Cs2LiV3F12 (space group No. 166) by r²SCAN -> magnetic moment per atom 0.33 Bohr magnetons per atom
4H-germanium carbide, (0001) biaxial strain, ε = -1% by GFN1-xTB (tight binding) -> computed minimum direct band gap 3.130 eV
Mg4HfSiO8 (space group No. 12), uniaxial strain ∥ [010]: +1% by SCAN -> computed minimum direct band gap 4.109 eV
Si4Ge3C (space group No. 215), uniaxial strain ∥ [111]: -1% by PBEsol (remark: doubtful: it includes the strain energy of another functional's geometry) -> E(ε) − E(0) 0.019 meV/atom
La2SO6 (space group C2/c), -0.8% biaxial strain in the (010) plane by CHGNet 0.3.0 (machine-learned potential) -> mean atomic volume 13.8 Å³ per atom
Si5GeN8 (space group No. 6), (001) biaxial strain, ε = +1.5% by r²SCAN -> directional harmonic mean hole mass ⟨1/mh*⟩⁻¹ 1.044 m_0, ⟨σ∥⟩ (tension positive) 6.839 GPa
LuYAl2O6 (space group No. 123) by LAK -> computed minimum direct band gap 4.321 eV
MnZnO2 (space group P3m1), +3% biaxial strain in the (0001) plane by PBEsol -> magnetic moment per atom 1.24 Bohr magnetons per atom
Sb2Te3, sheet, +1.6% uniaxial strain along a shortest lattice vector, other dimensions held by LDA (remark: without LO-TO splitting) -> highest optical phonon frequency at Γ 180 cm^-1
Hg2SSe (space group No. 8) by PBEsol -> mean atomic volume 27.2 Å³ per atom
Y2NiAlO6 (space group No. 148), (0001) biaxial strain, ε = +2% by SevenNet-0 (machine-learned potential) -> E(ε) − E(0) 7.669 meV/atom, ⟨σ∥⟩ (tension positive) 5.727 GPa
Zn5S2SeTe2 (space group No. 22) by LDA -> computed bandgap 0.98 eV